[transition-state theory on optB88-vdW//r2SCAN+rVV10 (no better than guessing on published processes)] bare W(110) versus amorphous Si3N4 with 4.3 F and 4.3 NH per nm², initial uptake of tetrakis(dimethylamido)hafnium with no inhibitor, p_precursor = 10 Pa (remark: r2SCAN+rVV10 missed its lab check on sticking probabilities; first steps on ideal surfaces, not a film's selectivity; one patch of a glass that a learned potential made; the slab has a lower form; this approach missed its lab check on selectivity; uptake on W(110) may be too high): log10 of the uptake rate on W(110) over that on fluorinated Si3N4 (150 °C) = 0.3